O + F system (two neutral atoms in free space), lowest electronic state found, head-on collision, by centre-of-mass energy | scalar-relativistic MP2 (remark: not checked against measurements; the basis may hold a barely bound electron too tightly) | minimum approach distance at an energy of 30 eV 0.765 Å
B + Mg system (two neutral atoms in free space), lowest electronic state found, head-on collision, by centre-of-mass energy | scalar-relativistic PBE0 (remark: not checked against measurements) | minimum approach distance at an energy of 1 eV 1.733 Å | minimum approach distance at an energy of 3 eV 1.540 Å | minimum approach distance at an energy of 10 eV 1.253 Å | minimum approach distance at an energy of 30 eV 0.916 Å | minimum approach distance at an energy of 100 eV 0.625 Å | minimum approach distance at an energy of 300 eV 0.4293 Å